compound	space group	method	result
La4AuPTe2	P2/m	r²SCAN+rVV10	Drude plasma frequency 2.09 eV; root-mean-square Fermi velocity 2.63 ×10⁵ m/s; product of electrical resistivity ρ and carrier mean free path λ 32.4 ×10⁻¹⁶ Ω m²; plasma frequency along the direction where it is lowest 1.81 eV; largest intraband plasma frequency 2.45 eV; resistivity × MFP along the best axis 24.7 ×10⁻¹⁶ Ω m²
Ca3Co8B6	Fmmm	r²SCAN	Drude plasma frequency 2.70 eV; root-mean-square Fermi velocity 2.89 ×10⁵ m/s; product of electrical resistivity ρ and carrier mean free path λ 20.6 ×10⁻¹⁶ Ω m²; plasma frequency along the direction where it is lowest 2.52 eV; largest intraband plasma frequency 2.93 eV; resistivity × MFP along the best axis 18.0 ×10⁻¹⁶ Ω m²
MgRh6As4	P-6m2	r²SCAN	Drude plasma frequency 2.70 eV; root-mean-square Fermi velocity 3.09 ×10⁵ m/s; product of electrical resistivity ρ and carrier mean free path λ 22.9 ×10⁻¹⁶ Ω m²; plasma frequency along the direction where it is lowest 2.65 eV; largest intraband plasma frequency 2.80 eV; resistivity × MFP along the best axis 21.9 ×10⁻¹⁶ Ω m²
Y3Rh9GeB2	P-3m1	r²SCAN	Drude plasma frequency 2.61 eV; root-mean-square Fermi velocity 2.63 ×10⁵ m/s; product of electrical resistivity ρ and carrier mean free path λ 22.1 ×10⁻¹⁶ Ω m²; plasma frequency along the direction where it is lowest 2.23 eV; largest intraband plasma frequency 2.78 eV; resistivity × MFP along the best axis 19.8 ×10⁻¹⁶ Ω m²
Sc4ZrAl	Cmmm	r²SCAN	Drude plasma frequency 2.35 eV; root-mean-square Fermi velocity 2.14 ×10⁵ m/s; product of electrical resistivity ρ and carrier mean free path λ 20.5 ×10⁻¹⁶ Ω m²; plasma frequency along the direction where it is lowest 2.02 eV; largest intraband plasma frequency 2.68 eV; resistivity × MFP along the best axis 16.4 ×10⁻¹⁶ Ω m²
Ba2Pd3CuSn4	P-4m2	r²SCAN	Drude plasma frequency 4.25 eV; root-mean-square Fermi velocity 5.70 ×10⁵ m/s; product of electrical resistivity ρ and carrier mean free path λ 16.7 ×10⁻¹⁶ Ω m²; plasma frequency along the direction where it is lowest 2.96 eV; largest intraband plasma frequency 4.76 eV; resistivity × MFP along the best axis 13.1 ×10⁻¹⁶ Ω m²
SrLa3As4	P2/c	r²SCAN+rVV10	Drude plasma frequency 2.47 eV; root-mean-square Fermi velocity 2.98 ×10⁵ m/s; product of electrical resistivity ρ and carrier mean free path λ 25.6 ×10⁻¹⁶ Ω m²; plasma frequency along the direction where it is lowest 2.35 eV; largest intraband plasma frequency 2.61 eV; resistivity × MFP along the best axis 23.9 ×10⁻¹⁶ Ω m²
Ti4CN3	Pm-3m	r²SCAN	Drude plasma frequency 6.54 eV; root-mean-square Fermi velocity 6.63 ×10⁵ m/s; product of electrical resistivity ρ and carrier mean free path λ 7.77 ×10⁻¹⁶ Ω m²
SrAl3Ge	I4mm	r²SCAN	Drude plasma frequency 5.02 eV; root-mean-square Fermi velocity 6.52 ×10⁵ m/s; product of electrical resistivity ρ and carrier mean free path λ 14.4 ×10⁻¹⁶ Ω m²; plasma frequency along the direction where it is lowest 3.49 eV; largest intraband plasma frequency 5.63 eV; resistivity × MFP along the best axis 12.0 ×10⁻¹⁶ Ω m²
Mn3Ni9Ga3Al	Pm-3m	r²SCAN	Drude plasma frequency 5.14 eV; root-mean-square Fermi velocity 4.26 ×10⁵ m/s; product of electrical resistivity ρ and carrier mean free path λ 11.0 ×10⁻¹⁶ Ω m²; transport spin polarization 74 %
Fe5Ni	Cmmm	r²SCAN	Drude plasma frequency 6.26 eV; root-mean-square Fermi velocity 5.88 ×10⁵ m/s; product of electrical resistivity ρ and carrier mean free path λ 9.71 ×10⁻¹⁶ Ω m²; plasma frequency along the direction where it is lowest 6.17 eV; largest intraband plasma frequency 6.39 eV; resistivity × MFP along the best axis 7.81 ×10⁻¹⁶ Ω m²
La3Ir4Al7	C2/m	r²SCAN	Drude plasma frequency 3.28 eV; root-mean-square Fermi velocity 3.98 ×10⁵ m/s; product of electrical resistivity ρ and carrier mean free path λ 19.5 ×10⁻¹⁶ Ω m²; plasma frequency along the direction where it is lowest 2.12 eV; largest intraband plasma frequency 4.47 eV; resistivity × MFP along the best axis 11.4 ×10⁻¹⁶ Ω m²
KPdF6	R-3m	r²SCAN	Drude plasma frequency 0.87 eV; root-mean-square Fermi velocity 1.04 ×10⁵ m/s; product of electrical resistivity ρ and carrier mean free path λ 68.8 ×10⁻¹⁶ Ω m²; plasma frequency along the direction where it is lowest 0.73 eV; largest intraband plasma frequency 0.94 eV; resistivity × MFP along the best axis 60.5 ×10⁻¹⁶ Ω m²
TaMn3Ni12	P4/mmm	r²SCAN	Drude plasma frequency 3.19 eV; root-mean-square Fermi velocity 2.83 ×10⁵ m/s; product of electrical resistivity ρ and carrier mean free path λ 16.5 ×10⁻¹⁶ Ω m²; plasma frequency along the direction where it is lowest 2.62 eV; largest intraband plasma frequency 3.45 eV; resistivity × MFP along the best axis 14.5 ×10⁻¹⁶ Ω m²
FeCo2RhN	P4/mmm	r²SCAN	Drude plasma frequency 3.75 eV; root-mean-square Fermi velocity 3.18 ×10⁵ m/s; product of electrical resistivity ρ and carrier mean free path λ 12.4 ×10⁻¹⁶ Ω m²; plasma frequency along the direction where it is lowest 3.60 eV; largest intraband plasma frequency 4.03 eV; resistivity × MFP along the best axis 10.6 ×10⁻¹⁶ Ω m²
NiAl2Si	P-3m1	r²SCAN	Drude plasma frequency 6.50 eV; root-mean-square Fermi velocity 10.4 ×10⁵ m/s; product of electrical resistivity ρ and carrier mean free path λ 12.2 ×10⁻¹⁶ Ω m²; plasma frequency along the direction where it is lowest 6.09 eV; largest intraband plasma frequency 7.26 eV; resistivity × MFP along the best axis 9.97 ×10⁻¹⁶ Ω m²